Computed values

formula  symmetry  system  theory  remark  substitution energy [eV]
Hg4STe3  I-42m  P_S, sublattice concentration 1/4  PBEsol  -  0.83
MoTaN2  P-6m2  Nb_Ta, sublattice concentration 1/9  PBE  doubtful: it includes the strain energy of another functional's geometry  -0.12